Calculated properties

Task: estimate the PET-OMat-S (machine-learned potential) result for hexagonal YAgIn (space group P-62m).
Answer: bulk modulus 68 GPa

Q: What does SG4 give for the (100) face of orthorhombic BaInP (space group Pnma) (11.4 Å slab) (remark: doubtful: it includes the strain energy of another functional's geometry)?
A: The surface energy is 0.8 J/m2.

Task: estimate the r2SCAN+D3(BJ) result for trigonal Ce2GeCl2 (space group P-3m1) (remark: doubtful: the cell isn't fully relaxed).
Answer: net moment 0.4 μB/atom

Q: What does DFT-PBEsol give for cubic CoNiZnGe (space group F-43m)?
A: The net moment is 0.2 μB/atom.